Formula & Symmetry & Case & Functional & Remark & Result \\
\hline
gas-phase ion-pair formation e⁻ + ZnCl2(OMe2) → ZnCl(OMe2)⁺ + Cl⁻ + e⁻ & - & - & CCSD(T)//ωB97X-D3(BJ) & not checked against measurements & E$_{th}$ (thermochemical, 0 K) 7.39 eV \\
β-Ga2O3 & C2/m & S on O's site next to a vacancy of Ga, charge 0, spin 1/2, on the Ga site with 4 O at a mean 1.84 Å and the O site with 3 Ga at a mean 1.87 Å, about C1 symmetry, nucleus: S with 1 O at 1.60 Å and 1 Ga at 2.30 Å, part of the defect and with the most spin & DD-PBE0 on HSE06 geometries & a lower, rearranged state exists; the isotropic part lacks core polarization & ³³S Fermi contact hyperfine coupling 120 MHz; anisotropic ³³S hyperfine parameter b (A∥ = a + 2b) 63.0 MHz \\
amorphous In-Ga oxide (In:Ga = 1:1) & - & Ga atom (bonded to 4 O; 3.26 Å from the defect) at interstitial H (charge -1; as a hydroxyl; nearest metals Ga at 2.4 Å, In at 2.5 Å, In at 2.6 Å, Ga at 3.1 Å and In at 3.2 Å) & r2SCAN meta-GGA & not checked against measurements; a learned potential made the glass; metals trap two of the electrons, and in HSE06 such forms are almost never as stable as charge +1; includes a lasting rearrangement of the glass; without the cell's charged background, about 0.2 eV higher per unit of positive charge; with the core hole its sign may differ & ΔE$_B$(Ga 1s, initial state) with respect to the pristine-film Ga average -0.10 eV; defect-induced initial-state shift in the Ga 1s binding energy of the same atom -0.02 eV \\
bare (0001) surface of α-Al$_2$O$_3$ & - & surface Al atom (bonded to 3 O, and to F of the adsorbate; 0.5 Å above the adsorbate-free surface's top heavy atom) beside the adsorbed product of the step WF5* → WF4* + F* (earlier: WF6 dissociates at its bond to F), adsorbate coverage of 0.73 per nm² & PBEsol ΔSCF on r²SCAN+rVV10 geometries & its lab check passed, but had no case like this; its calibration, in a metal, may not carry over; the product may have lower forms & Al 2p3/2 binding energy (referenced to the vacuum level of the adsorbate-free surface, calibrated to one measured line) 77.56 eV \\
a shorted capacitor of polar (Pca21) Hf0.5Zr0.5O2 (001) between Si-ended CoSi2(001) electrodes & - & 8 cation planes thick, ordered alloy, fluorite-type CoSi2 strained to fit the film, abrupt single-domain model, polarization counted from cubic fluorite, with 1 O added for each outermost cation at its top interface, at the bottom electrode & TASK on r²SCAN+rVV10 geometries & the same calculation in r2SCAN+rVV10 missed its lab check; the electrode is strained by up to 5.1%; an electrode reconstructed; includes any change in the interface's bonding & n-type SBH difference between polarization states (away from minus toward the electrode) -0.08 eV \\
elementary step Hf(HF)(NH)F* → Hf(NH)F* + HF* on HfN(100) with mixed Hf/N termination & - & - & harmonic transition-state theory on optB88-vdW//rev-vdW-DF2 & the same calculation in rev-vdW-DF2 missed its lab check on barriers; freeing the products takes more than this barrier; a reactant or product has no intact minimum & log10(k$_f$/s⁻¹) at 200 °C 9.7; log10(k$_f$/s⁻¹) at 300 °C 10.3; log10(k$_f$/s⁻¹) at 400 °C 10.7 \\
N diffusion into the Nb(110) surface & - & nitrogen at 1.6 atoms per nm², moving from its lowest energy minimum at depths up to 2.15 Å to its lowest at depths of 2.15 to 4.3 Å & BEEF-vdW on rescaled rev-vdW-DF2 geometries & the same calculation in rev-vdW-DF2 missed its lab check & overall ΔE‡ (no ZPE correction) 1.45 eV \\
one H2 molecule on free-standing graphene with a four-atom hole (one C and its three neighbours) & - & at the physisorption minimum & rev-vdW-DF2 on r²SCAN+rVV10 geometries & - & total spin magnetic moment 0.00 μ_B \\
aluminum nitride (AlN) & - & V$_{\mathrm{N}}$–Be$_{\mathrm{Al}}$ pair, charge 0, Cs symmetry, atom: the defect's Be, with 3 N as neighbours & HSE06 at r²SCAN's lattice & - & highest single-atom vibrational wavenumber with all other atoms frozen 672 1/cm \\
zinc-blende Ge$_{0.5}$Si$_{0.5}$ & - & O$_{\mathrm{Ge}}$ defect, ordered supercell, q = -1, 1 unpaired electron, off-site O (interstitial–vacancy-like) & DFT (PBEsol) & from a small supercell, whose images affect the defect strongly; rough, as an atom is too loosely held to be harmonic; the force constants are rough & on-site force constant of O along the softest direction 1.6 eV/Å²; on-site IFC of O (intermediate axis) 3.9 eV/Å²; on-site spring constant k$_{max}$ of oxygen in the direction of greatest stiffness 35.6 eV/Å² \\
4H-silicon carbide & No. 186 & Si$_{\mathrm{C}}$–F$_{\mathrm{C}}$ pair, 4H polytype, charge -1, on the C site with 4 Si at 1.89 Å, atom: C with 4 Si at 1.83 to 1.90 Å, 3.9 Å from the defect & HSE06 ΔSCF on r²SCAN geometries & such values missed their lab check & carbon 1s core-electron binding energy minus its value at the same site in the defect-free lattice -0.78 eV; ΔE$_B$(C 1s) relative to the perfect-crystal C site average -0.81 eV \\
aqueous cleavage of the Si-O bond of Si(OH)3-OAs(OH)2 (a cluster model of arsenic-doped oxide) by OH⁻ with N(CH3)4⁺ & - & 3 more waters included explicitly, 1 mol dm⁻³ etchant with its components already associated, proceeds associatively & r²SCAN-D4/SMD//B3LYP-D4 & this method missed its lab check & effective activation Gibbs energy at 25 °C (maximum rise above the lowest preceding minimum, reactants included) 43.4 kJ/mol; log10 k (Eyring, per bond, k in s⁻¹, 25 °C, 1 M preassociated etchant) 5.2 \\
CaMgSi$_2$O$_6$ with an amorphous structure & - & reaction Ca-O + HF → Ca-F + H-O of one molecule with one Ca-O bond, averaged over 2 representative bonds & rev-vdW-DF2 on r²SCAN+rVV10 geometries & barely checked against measurements; a learned potential made the glass; probably about 0.2 eV too low, to judge by coupled cluster on molecules; the search is unsure in glasses with a metal; many such bonds gave no path; the molecule may have easier ways to react; at some sites the attacked bond doesn't fully break & reaction barrier measured from the free molecule and the empty glass 0.27 eV \\
monoclinic zirconium dioxide & No. 14 & H$_{\mathrm{i}}$–Ta$_{\mathrm{Zr}}$ pair, charge +1, spin 1/2, about C1 symmetry, nucleus: H with 1 O at 0.98 Å and 1 Ta at 2.36 Å, part of the defect, 2.36 Å from the atom with the most spin & HSE06 hybrid DFT & this charge is never the stable one & ¹H Fermi contact coupling 19.4 MHz; T(¹H) (A∥ = A$_{iso}$ + 2T) 4.66 MHz; spin density integrated over the atom's Voronoi cell 0.020 electrons; site-projected net spin of s character (PAW sphere) 0.005 electrons \\
amorphous gallium zinc oxide with an atomic Ga:Zn ratio of 1:5 & - & Ga atom (with a share of the trapped electrons; neighbours O at 1.91, 1.93 and 1.94 Å; nearest metal Zn at 2.54 Å; 1.44 Å from the defect) at an O vacancy with one H 2.1 Å away (charge -1; as H on metal; the missing O was bonded to 1 Ga and 2 Zn; the metals nearest to the vacant site are Ga at 1.4 Å, Zn at 1.7 Å, Zn at 1.7 Å, Zn at 2.9 Å and Ga at 3.2 Å) & r²SCAN ΔSCF & not checked against measurements; a learned potential made the glass; metals trap two of the electrons, and in HSE06 such forms are almost never as stable as charge +1; without the cell's charged background, about 0.2 eV higher per unit of positive charge & E$_B$(Ga 2p) − ⟨E$_B$(Ga 2p, defect-free film)⟩ -0.35 eV \\
Sc in place of one Ti atom 0.4 Å below the Si/Ti-terminated TiSi(210) surface & - & axes b < c < a & rev-vdW-DF2 & this method missed its lab check on pure metals & substitutional energy of Sc at the Ti site (μ_Sc and μ_Ti from the pure solids) -0.29 eV; segregation energy relative to the equivalent site 5.1 Å below the surface (negative if this site is favored) -0.47 eV \\